Computed values

FeN (F-43m, cubic) / r2SCAN meta-GGA / magnetisation 0.00 T / lead of parallel spins over the best other order -261 meV per magnetic atom
Heusler Rh2MnSn / r2SCAN meta-GGA / magnetisation 0.96 T / size of the spin polarisation at Fermi level 64 % / lead of parallel spins over the best other order 20 meV per magnetic atom; vs experiment: saturation moment per atom 0.775 μB (Heusler, 5 K)
TaSeS (P63mc, hexagonal) / r2SCAN meta-GGA (remark: the magnetic order is undecided) / magnetisation 0.00 T / size of the spin polarisation at Fermi level 0.0 % / lead of parallel spins over the best other order -1 meV per magnetic atom
LaY (P-6m2, hexagonal) / r2SCAN meta-GGA / magnetisation 0.00 T / size of the spin polarisation at Fermi level 0.0 %
SrCa4 (P63/mmc) / r2SCAN+rVV10 (remark: the magnetic order is undecided) / magnetisation 0.03 T